Computed values

Compound & Case & Theory & Remark & Solute segregation energy, referenced to a substitutional site in bulk Si (negative values favour segregation) [eV] \\
\hline
Au substituting for Si at the Σ5 (310)[001] symmetric tilt grain boundary in diamond-cubic Si & substituting for Si 0.9 Å from the boundary plane, charge 0, one solute atom per 0.94 nm² & DFT (r2SCAN) & not checked against measurements & -0.51 \\